r2SCAN+rVV10 gives the band of the bend of OH bonded to two Hf (the 3rd highest in wavenumber of 4 such; one mode per cell) at the reacting site after the step O-H* + SiCl4 → O-SiCl3* + HCl on hydroxylated (-111) surface of monoclinic HfO2 with 2.3 terminal OH/nm² and 2.3 bridging OH/nm² (in-plane cell area of 1.3 nm²) (remark: not checked against measurements; the product may have lower forms; less sure, as it couples to atoms that were held) an integrated IR absorption intensity per cell, polarised along the surface normal of 14 km/mol.
detailed balance with unit sticking on r2SCAN+rVV10//rev-vdW-DF2 gives AlH(N(CH3)2)2 adsorbed on Al-terminated D023-ZrAl3(110) (remark: the same calculation in rev-vdW-DF2 missed its lab check on binding energies) a log10(kd/s⁻¹) for desorption at 200 °C of -14.6, a log10(kd/s⁻¹) for desorption at 300 °C of -8.6 and a log10(kd/s⁻¹) for desorption at 400 °C of -4.5.
LAK on r2SCAN geometries predicts that an O atom (bonded to 3 In and 1 Zn at 2.05 to 2.22 Å) in amorphous In-Zn mixed oxide with a molar In-to-Zn ratio of 1:1 (quenched, defect-free, sample ID 6) (remark: such values missed their lab check; a learned potential made the glass; the sign means little, as η is near 1) has a ¹⁷O quadrupolar coupling constant C_Q of -2.82 MHz.
ωB97M-V/SMD//B3LYP-D4 with 12 explicit outer waters predicts that [WO2(C2H3O2)(OH)(H2O)2](aq) + C2H4O2(aq) = [WO2(C2H4O2)2(OH)2](aq) + H2O (ligand, in any protonation state: acetate) (remark: not checked against measurements, and ωB97M-V/SMD's mean absolute error on binding constants is 2.5 log units) has a logarithm of the equilibrium constant (log_10 K) at 25 °C of -3.5 and a standard Gibbs energy of reaction (ΔrG°) at 25 °C of 19.8 kJ mol⁻¹.
r2SCAN+rVV10 predicts that the reaction O-H* + Ta(NMe2)5 → O-Ta(NMe2)4* + HNMe2 (first ligand exchange) on hydroxylated m-ZrO2(-111) slab carrying 4.5 bridging OH groups per square nanometre (in-plane supercell area of 1.33 nm²) has an E_HOMO (slab, vs. vacuum, before reaction) of -6.53 eV, a vacuum-aligned lowest empty level of the slab before the surface reaction of -2.10 eV and a transition-state shift in the cell's outward dipole with respect to the surface before the reaction step of 0.15 e Å.
r²SCAN gives a regular Si atom (as a self-trapping site) near the interface of SiO2 on Si3N4 (layer: amorphous SiO2, distance from interface 2: 0.8 Å, bonded atoms: 1 N + 3 O) (remark: one site in one model; shallow levels aren't counted) a charge state stable throughout the band gap of amorphous Si3N4 of 0.00 e.
HISS predicts that a gold substitutional on silicon (AuSi) in zinc-blende SiGe (#216) (ordered compound, not a random alloy, M_tot(q = +1) = 2 μB, M_tot(q = 0) = 1 μB) (remark: the spin is unsure; such values missed their lab check) has a ΔE_rel at q = +1, initial geometry q = 0 of 0.16 eV, a Huang–Rhys S of the final charge state +1 after a vertical transition at the geometry of charge state 0 of 15, an effective vibrational energy ħΩ of the charge +1 state along the +1/0 configuration coordinate of 10 meV, a ΔE_rel at q = 0, initial geometry q = +1 of 0.05 eV, a Huang–Rhys S of the final charge state 0 after a vertical transition at the geometry of charge state +1 of 4.6 and an effective vibrational energy ħΩ of the charge 0 state along the +1/0 configuration coordinate of 11 meV.
LAK on r2SCAN geometries gives an O atom (bonded to 2 In and 1 Ga; 2.54 Å from the defect) at an O vacancy with one H 3.2 Å away (charge -1; as H on metal; the missing O was bonded to 1 In and 2 Ga; the metals nearest to the vacant site are In at 1.7 Å, Ga at 1.7 Å, Ga at 2.2 Å, Ga at 2.6 Å and Ga at 3.5 Å) in amorphous In-Ga mixed oxide with a molar In-to-Ga ratio of 1:1 (remark: such values missed their lab check; a learned potential made the glass; metals trap two of the electrons, and in HSE06 such forms are almost never as stable as charge +1; includes a lasting rearrangement of the glass) a ¹⁷O quadrupolar coupling constant C_Q of 5.68 MHz.
DFT-LDA predicts that MoSe2, 5 layers, AbA CaC AbA BcB CaC stacking (site order: bottom to top, uppercase = anion) (remark: not checked against measurements) has a calculated band gap of 0.78 eV.
HSE06 on r2SCAN geometries predicts that an O atom (bonded to 1 In and 2 Ga; 3.09 Å from the defect) at an O vacancy (charge +2; the missing O was bonded to 1 In and 2 Ga; nearest metals Ga at 2.1 Å, In at 2.2 Å, Ga at 2.6 Å, Ga at 2.8 Å and In at 3.6 Å) in amorphous In-Ga mixed oxide with a molar In-to-Ga ratio of 2:1 (remark: such values missed their lab check; a learned potential made the glass; includes a lasting rearrangement of the glass) has a ¹⁷O quadrupolar coupling constant C_Q of 6.25 MHz.
RPBE ΔSCF on r2SCAN+rVV10 geometries predicts that a C atom (bonded to 3 H and N; one of 2 alike) of intact adsorbed (3-dimethylaminopropyl)dimethylindium on pristine Cu(111) (adsorption density 1.14 nm⁻²) (remark: not checked against measurements; partly dissociated, with a bond stretched by over 18%; at best metastable, as a reacted form is lower) has a core-level C 1s binding-energy shift (relative to C bonded to 3 H and N in gaseous InMe2(dmp), after adding the adsorbate-free surface's work function) of -1.70 eV.
r2SCAN-D4//ωB97X-D3(BJ) gives the homogeneous gas-phase protolytic reaction between MoOCl4 and PH3 producing MoO(PH2)Cl3 and HCl (remark: the same calculation in ωB97M-V missed its lab check on transition metals' reaction enthalpies) an enthalpy of reaction at 298 K of 42.9 kJ mol⁻¹.
rev-vdW-DF2//r2SCAN+rVV10 gives the reaction O(surface) + H2S(g) → S(surface) + H2O(g) on initially bare amorphous Al2O3, after replacing 2.7 O per nm² by S (1.11 nm² cell) (remark: not checked against measurements; a rebuilt layer, which a real surface needn't reach; one patch of a glass that a learned potential made) an average reaction energy from zero to this coverage of 0.26 eV and an avg. reaction energy, initial coverage 0.9 nm⁻², final coverage as stated of 0.28 eV.
rev-vdW-DF2 gives the band of the antisymmetric Al-N stretch of N bonded to three Al and Hf (the 3rd highest in wavenumber of 3 such; one mode per cell) at the reacting site after the step Hf(NMe2)4 → Hf(NMe2)3* + NMe2* on pristine AlN(10-10) (in-plane cell area of 0.9 nm²) (remark: the product may have lower forms) an average length of the stretching bonds of 1.925 Å.
r²SCAN gives an O atom (bonded to 3 In and 1 Zn; to 3 In without the defect; 2.76 Å from the defect) at an O vacancy holding one H (charge -1; as H on metal; the missing O was bonded to 4 In; nearest metals In at 1.5 Å, In at 2.1 Å, In at 2.2 Å, In at 2.5 Å and Zn at 3.7 Å) in a-In–Ga–Zn–O with cation ratio In:Ga:Zn = 5:1:6 (remark: such values missed their lab check; a learned potential made the glass; it may ionize in a larger cell; metals trap two of the electrons, and in HSE06 such forms are almost never as stable as charge +1) a ¹⁷O quadrupolar coupling constant C_Q of 2.60 MHz and a η (EFG) of 0.11.
ωB97X-D3(BJ) gives the reactant complex of the gas-phase oxidative addition Rh(hfac)(CO)2 + N2H4 → Rh(hfac)(NH2)2(CO)2 (singlet; hfac: hexafluoroacetylacetonate) a scissile N–N bond distance of 1.43 Å, a Mayer index for the N–N bond that undergoes scission of 1.07, a Rh–N distance for the shorter bond formed in the reaction of 2.12 Å, a Rh-N Mayer index, shorter of the reaction's new bonds of 0.46, a Rh–N bond length (longer bond formed by the reaction) of 3.01 Å and a bond order from Mayer analysis of the longer Rh–N bond formed on going from reactants to products of 0.02.
rev-vdW-DF2 gives the reaction Ru(Me-amd)2(CO)2* → Ru(CH3NC(CH3)NCH2)(Me-amd)(CO)2* + H* on Ru(10-15) precovered with 1.8 Me-amd per nm² (1.69 nm² cell, Me-amd: N,N'-dimethylacetamidinate) (remark: this method missed its lab check on clean surfaces' barriers) a forward activation barrier from the adsorbed reactant of 0.70 eV and a transition-state energy referenced to the vapour-phase reactant of -3.32 eV.
GGA-PBEsol predicts that Co (#194) (relaxed (0001)[1-100] shear, constant hydrostatic P = 8 GPa, stress and strain measured from the pressurized state) has a smallest cobalt–cobalt separation at maximum stress between atoms that were neighbours at zero strain of 2.35 Å and a length of the longest original Co–Co bond at the stress maximum of 2.59 Å.
optB88-vdW//rev-vdW-DF2 gives the surface reaction CH3CH2I_ads → C2H5_ads + I_ads on Rh(111) with 6.0 × 10¹⁴ cm⁻² of preadsorbed Cl (in-plane cell area 1.01 nm²) (remark: not checked against measurements) a ΔEr (each adsorbed species calculated separately) of -0.74 eV.
B3LYP-D4/C-PCM predicts that the fourth transition state in the aqueous oxidation of the Si-Si bond of SiF3-SiH3 (a cluster model of silicon) by HO2⁻ (3 further explicit waters, etchant at 1 mol/L, multistep oxidation; at this point: Si-O forms, Si-Si breaks, O-O breaks and H transfer) has an interatomic distance r(Si-Si) for the bond to the departing group of 2.457 Å and an imaginary frequency magnitude of 419 cm^-1.
RPBE-D3//r2SCAN+rVV10 predicts that AlMe2(OiPr) adsorbed on bare β-Si3N4(0001) (coverage 0.67 per nm², intact) (remark: not checked against measurements; counts from the monomer, though the vapour can be largely dimers; the surface is metastable, as it has a lower form; at best metastable, as a reacted form is lower in r2SCAN+rVV10) has a binding energy to the surface (negative if bound) of -4.61 eV.
LAK on r2SCAN geometries gives an O atom (bonded to 4 Zn at 1.93 to 2.03 Å) in amorphous In-Zn mixed oxide with a molar In-to-Zn ratio of 1:2 (quenched, defect-free, sample ID 3) (remark: such values missed their lab check; a learned potential made the glass) a ¹⁷O quadrupolar coupling constant C_Q of 1.18 MHz.
r2SCAN + a Boltzmann size-effect model gives Lu2Ni2In (#65) ((111)-oriented top face, current lying in the (111) plane and normal to [10-1], single-crystalline, specularity p = 0, a axis shorter than b) (remark: not checked against measurements; its bulk resistivity comes from a calculation that missed its lab check) a film resistivity ρ at t = 5 nm, T = 295 K of 62.0 μΩ cm, a film resistivity ρ at t = 10 nm, T = 295 K of 47.8 μΩ cm and a film resistivity ρ at t = 20 nm, T = 295 K of 40.4 μΩ cm.
r²SCAN gives the tantalum–silicon complex (TaHf–SiHf) in HfZrO4 (#7) (ferroelectric orthorhombic phase with alternating (001) planes of Hf and Zr, q = +1) (remark: such values missed their lab check) an initial-state O 1s core-level binding energy shift relative to the pristine crystal for an atom 4.1 Å from the defect center of 0.33 eV and an initial-state O 1s core-level binding energy shift relative to the pristine crystal for an atom 4.2 Å from the defect center of 0.06 eV.